Calculated properties

Task: estimate the PBE result for cubic MgCu₄In (space group F-43m).
Answer: elastic shear modulus 33 GPa and elastic modulus 89 GPa

Q: What does r²SCAN give for alpha-lithium gallium oxide?
A: The elastic shear modulus is 88 GPa and the elastic modulus is 218 GPa.

Task: estimate the r²SCAN result for orthorhombic TlY₂CoO₅ (space group Immm).
Answer: elastic shear modulus 85 GPa and elastic modulus 214 GPa

Q: What does r2SCAN+rVV10 give for Cs3Bi (space group Fm-3m)?
A: The elastic shear modulus is 5 GPa and the elastic modulus is 14 GPa.

Task: estimate the r²SCAN result for cubic CrMnOsAl (space group F-43m).
Answer: elastic shear modulus 97 GPa and elastic modulus 245 GPa

Q: What does r²SCAN give for hexagonal Os₃Pt (space group P6₃/mmc)?
A: The elastic shear modulus is 183 GPa and the elastic modulus is 475 GPa.

Task: estimate the r²SCAN result for RbLi2YF6 (space group P4/mmm).
Answer: elastic shear modulus 46 GPa and elastic modulus 116 GPa

Q: What does r2SCAN+rVV10 give for monoclinic Sr₄SiI₂Br₂ (space group C2/m)?
A: The elastic shear modulus is 9.3 GPa and the elastic modulus is 23.7 GPa.

Q: What does r²SCAN give for tetragonal ScCu₂Ge₂ (space group I4/mmm)?
A: The elastic shear modulus is 55 GPa and the elastic modulus is 143 GPa.

Task: estimate the r2SCAN+rVV10 result for rhombohedral KLaTe₂ (space group R-3m).
Answer: elastic shear modulus 17 GPa and elastic modulus 43 GPa

Task: estimate the r2SCAN+rVV10 result for Tl2HgSe4 (space group Pmn21).
Answer: elastic shear modulus 13 GPa and elastic modulus 35 GPa

Q: What does r²SCAN give for Li3YP2 (space group P-3m1)?
A: The elastic shear modulus is 56.2 GPa and the elastic modulus is 131 GPa.

Task: estimate the PBE result for hexagonal NdPt₂B (space group P6₂22).
Answer: elastic shear modulus 44 GPa and elastic modulus 120 GPa

Task: estimate the r²SCAN result for orthorhombic LaCoAl₂ (space group Cmcm).
Answer: elastic shear modulus 44 GPa and elastic modulus 109 GPa

Task: estimate the r²SCAN result for orthorhombic ScHfIr₈ (space group Amm2).
Answer: elastic shear modulus 168 GPa and elastic modulus 425 GPa

Q: What does r2SCAN+rVV10 give for triclinic KNaB₂S₄ (space group P-1)?
A: The elastic shear modulus is 15 GPa and the elastic modulus is 37 GPa.

Q: What does r²SCAN give for tetragonal ThIrPtSi₂ (space group P4/nmm)?
A: The elastic shear modulus is 97 GPa and the elastic modulus is 249 GPa.

Task: estimate the r2SCAN+rVV10 result for scheelite-type silver pertechnetate.
Answer: elastic shear modulus 17 GPa and elastic modulus 47 GPa

Q: What does r²SCAN give for cubic Y₄Pt₇Ga₆ (space group Im-3m)?
A: The elastic shear modulus is 80 GPa and the elastic modulus is 200 GPa.

Task: estimate the r²SCAN result for tetragonal HfSiS (space group P4/nmm).
Answer: elastic shear modulus 99 GPa and elastic modulus 240 GPa

Q: What does r²SCAN give for tetragonal Na₂In₃ (space group P4/m)?
A: The elastic shear modulus is 10 GPa and the elastic modulus is 26 GPa.

Q: What does r²SCAN give for orthorhombic LiPaO₃ (space group Pnma)?
A: The elastic shear modulus is 76 GPa and the elastic modulus is 191 GPa.

Q: What does r²SCAN give for rhombohedral ScZrN₂ (space group R-3m)?
A: The elastic shear modulus is 174 GPa and the elastic modulus is 419 GPa.

Task: estimate the r2SCAN+rVV10 result for cubic NaIn₅Se₄S₄ (space group F-43m).
Answer: elastic shear modulus 13 GPa and elastic modulus 35 GPa